Simulation summary

At the DFT-LDA level, Sr-doped m-Hf0.5Zr0.5O2 (P21/c), 6.25 cat% Sr, with 3.12% compensating O vacancies (clamped to the polar phase's (001) plane at +2% biaxial strain, in its own lowest orientation, one quasi-random Hf15Zr15Sr2O62 cell) (remark: not checked against measurements) shows a total energy relative to the ferroelectric orthorhombic (Pca2_1) film of -41.9 meV per formula unit.
According to r2SCAN + Landauer transport, interstitial F at the Σ5 (310)[001] symmetric tilt grain boundary in θ-CuAl2 (1.1 solute atoms per nm²) (remark: this method missed its lab check on pure metals' clean boundaries; may include another fault beside the boundary; may not be converged) has an increase in resistance-area product over the clean boundary of 0.122 fΩ m², an AR of 0.625 fΩ m², a R̄ of 36.6 % and a Landauer–Büttiker conductance per unit area of 0.5867 ×10¹⁵ S/m².
According to TASK on r2SCAN geometries, InGaZnO4 (R3m) with W on 4% of the Ga sites (4.9×10²⁰ cm⁻³) (crystal with Ga and Zn in separate layers, periodic array of neutral dopants, at the undoped r2SCAN lattice, site symmetry 3m, no spin-orbit coupling) (remark: the same calculation in HSE06 missed its lab check; another form is close in energy, and other methods may prefer it) has a calculated electron-induced band gap change in the pristine host (jellium model, equal carrier density) of -0.011 eV, a shift of the absorption edge to higher energy in the dopant-free host with the same number of extra electrons in jellium of 0.714 eV, an optical mass m_opt with the donors replaced by host atoms and jellium at the same free-electron count of 0.367 m_0 and a bare plasma frequency ωp of the dopant-free host with equally many electrons in jellium of 1.36 eV.
According to PBEsol on rescaled r2SCAN geometries, a freestanding NW (wire axis ∥ [001], D = 1.27 nm) of AlTi (P4/mmm) (indices of the four-atom cell, 32 atoms per repeat, as Al16Ti16, 300 K, current along the wire) (remark: not checked against measurements) has a ballistic Landauer conductance at μ − EF = -0.2 eV of 8.12 G₀, a ballistic Landauer conductance at μ − EF = -0.1 eV of 8.83 G₀, a ballistic Landauer conductance at μ − EF = +0.1 eV of 7.57 G₀ and a ballistic Landauer conductance at μ − EF = +0.2 eV of 8.53 G₀.
At the PW6B95-D3(BJ)//ωB97X-D3(BJ) level, an intermediate of the gas-phase oxidative addition Ru(CH3)Cp(CO) + CH4 → RuH(CH3)2Cp(CO) (singlet, with both the old and the new bonds) (remark: not checked against measurements) shows an enthalpy relative to the separated reactants at 298 K of -17.1 kJ mol⁻¹.
At the RPBE//rev-vdW-DF2 level, Cl loss from SiH2Cl2* to give SiH2Cl* and Cl* on the Si-terminated (10-12) facet of TaSi2 already carrying 6.5 I adatoms per nm² (1.53 nm² cell) (remark: the layer rearranges into a higher form than its reference, and a lower one may exist; the search may have missed a lower arrangement of the layer) shows a transition-state level on the energy profile, with the gas-phase reactant as zero of 3.18 eV.
According to HSE06 ΔSCF on r2SCAN+rVV10 geometries, a surface O atom (bonded to 2 Al, and to Zn of the adsorbate; 2.2 Å below the adsorbate-free surface's top heavy atom) beside the adsorbed product of the step O-H* + ZnEt2 → O-ZnEt* + C2H6 on amorphous Al2O3 with 7.2 OH per nm² (coverage 0.90 per nm²) (remark: its lab check passed, but had no case like this; one small patch, and a learned potential made the glass; the surface is metastable, as it has a lower form; the product may have lower forms) has an O 1s core ionization energy (relative to the vacuum level of the surface with no adsorbate, calibrated using one experimental peak) of 536.08 eV and a ΔBE(O 1s) vs. the substrate peak of 0.09 eV.
According to r2SCAN ΔSCF, a Ga atom (with a share of the trapped electrons; neighbours O at 1.91, 1.91 and 1.95 Å; nearest metal Ga at 2.48 Å; 1.52 Å from the defect) at an O vacancy (charge 0; the missing O was bonded to 1 In and 2 Ga; nearest metals Ga at 1.5 Å, Ga at 1.8 Å, In at 2.9 Å, In at 2.9 Å and Zn at 3.2 Å) in amorphous In-Ga-Zn oxide (In:Ga:Zn = 1:2:1) (remark: not checked against measurements; a learned potential made the glass) has a core-electron binding energy shift ΔCEBE of Ga 2p from the Ga mean in the defect-free film of -0.49 eV.